Formula & Case & Functional & Average biaxial film stress σ$_{f}$ (compressive negative) [GPa] \\
\hline
GaN (wurtzite), Zn content 8.33% and Si content 8.33% of cation sites & (0001) film, 0% biaxial strain, one Ga$_{40}$Zn$_{4}$Si$_{4}$N$_{48}$ SQS & r2SCAN+rVV10 & -0.1 \\